Simulation summary

At the ωB97M-V/SMD//B3LYP-D4 with no outer waters level, [Zr(C2O4)(OH)3(H2O)]⁻ dissolved in water (distorted octahedral, singlet, ligand bound by 2 carboxyl O; ligand, in any protonation state: oxalate) shows a Zr–O(carboxyl) Wiberg bond index of 0.41, a Zr–OH Wiberg bond index (min) of 0.84, a maximum Zr–OH Wiberg bond index of 0.85 and a Wiberg bond index for Zr–O(aqua) of 0.26.